How well do first-principles methods describe Th2Se5 (P42/nmc)?

### Density
| source | value | notes |
|---|---|---|
| measured | 8.21 g/cm³ | tetragonal, directly measured, not X-ray |
| measured | 8.34 g/cm³ | tetragonal, calculated from X-ray cell |
| rev-vdW-DF2 | 8.37 g/cm³ | calculated |